First-principles data

1. wurtzite BeO [P63mc], Si on Be's site, neutral, 1e20 defects/cm³, 300 K, relaxation-time approximation: PBEsol (partly with r2SCAN force constants) + T-matrix and Boltzmann transport (remark: the same calculation in r2SCAN missed its lab check; rough, as a distortion around the defect is nearly unstable) phonon frequency f_50 at 50% of the accumulated κph 10 THz, MFP at the 50% point of the phonon thermal conductivity accumulation function 29 nm
2. diamond cubic Si [Fd-3m], Y on Si's site, charge -1, Y relaxed off the site, no free-carrier scattering, 1e20 defects/cm³, 300 K, relaxation-time approximation: HSE06 (partly with r2SCAN force constants) + T-matrix and Boltzmann transport (remark: the same calculation in r2SCAN missed its lab check on dopants that give free carriers; from a small supercell, whose images affect the defect strongly; rough, as an atom is too loosely held to be harmonic) phonon frequency f_50 at 50% of the accumulated κph 2.1 THz, MFP at the 50% point of the phonon thermal conductivity accumulation function 160 nm